According to TPSS, ordered Ga<sub>0.2</sub>Al<sub>0.8</sub>Sb (#119) (remark: doubtful: it includes the strain energy of another functional's geometry) has a formation energy of -0.1 eV/atom. According to DFT-PBEsol, CaLiCO<sub>3</sub>F (#187) has an electron effective mass of 0.76 m_e. According to SevenNet-l3i5 (machine-learned potential), Al<sub>3</sub>B<sub>2</sub>As<sub>5</sub> (#160) (on the lattice of Ga3B2As5) (remark: without LO-TO splitting) has a highest zone-center phonon of 638 cm-1. According to SevenNet-0 (machine-learned potential), ordered TaAs<sub>0.5</sub>P<sub>0.5</sub> (#44) has a volume of 17 Å³/atom. According to DFT-r2SCAN, K2Sn2TeSe5 (P1) has a volume of 34 Å³/atom. At the SevenNet-0 (machine-learned potential) level, Ca<sub>3</sub>As<sub>2</sub>P (#189) shows a lowest optical phonon at the zone centre (negative if imaginary) of 72.49 cm⁻¹. At the DFT (LDA) level, the magnesium lanthanum mercury phosphide Mg<sub>2</sub>LaHgP<sub>3</sub> (#194) (-1.2% uniaxial strain along [11-20]) shows an energy relative to the unstrained cell of 0.724 meV/atom and a uniaxial stress, positive in tension of -1.066 GPa. At the rVV10 level, Mg2ZrCu4Ge (P4/mmm) shows a density of states within about 0.2 eV of the Fermi level of 0.403 states/eV per atom. At the HSE06+BSE level, ordered Mg<sub>0.5</sub>Zn<sub>0.5</sub>O (#123) (-1.5% uniaxial strain along [110]) shows a refractive index at 589 nm with excitons of 2.030. According to BEEF-vdW, the hafnium zirconium carbide Hf<sub>2</sub>Zr<sub>2</sub>C (#123) has a formation energy of -0.3 eV/atom. According to SCAN, Ga<sub>4</sub>B<sub>2</sub>N<sub>4</sub>AsP (#8) (remark: doubtful: it includes the strain energy of another functional's geometry) has a formation energy of -0.4 eV/atom. At the optB86b-vdW level, ordered BiSbSTe<sub>0.5</sub>Se<sub>1.5</sub> (#8) (remark: doubtful: it includes the strain energy of another functional's geometry) shows a formation energy of -0.3 eV/atom. At the DFT-PBEsol level, InAl3Sb4 (I-42m) shows a calculated smallest direct gap of 0.996 eV. According to DFT-PBEsol, half-Heusler SnAuMg has a formation energy of -0.5 eV/atom. According to DFT-HSE06, Cu2InBTeSe3 (P1) has a calculated band gap of 1.6 eV. At the DFT-HSE06 level, BaCoS2O8 (C2/m) shows a largest spin moment on one atom of 2.724 μB.